{"formula": "Ba4SbAsBr2", "sg": "P2/m", "xc": "r2SCAN+rVV10", "computed bandgap energy [eV]": 1.07}
{"formula": "IrSbTe", "sg": "P21/c", "xc": "DFT-HSE06", "computed bandgap energy [eV]": 0.46}
{"formula": "AlHTe", "sg": "P1", "xc": "r2SCAN+rVV10", "computed bandgap energy [eV]": 1.89}
{"formula": "BiCrUO6", "sg": "#163", "xc": "DFT-HSE06", "computed bandgap energy [eV]": 3.05}